First-principles data

Compound; System; Theory; Remark; Energy of molecular adsorption, with negative values meaning bound [eV]
amorphous SiO2 with 4.1×10¹⁴ OH/cm²; "RuO4 adsorbed on a full inhibitor layer of trimethoxy(phenyl)silane (bound by SiPh(OMe)3 + H* → SiC8H11O2* + CH4O; 2.1 per nm²), less one molecule per cell,, A = 1.45 nm² per cell"; rev-vdW-DF2//r²SCAN+rVV10; "not checked against measurements; one patch of a glass that a learned potential made; the reference layer relaxed to a lower form; the slab has a lower form"; -0.47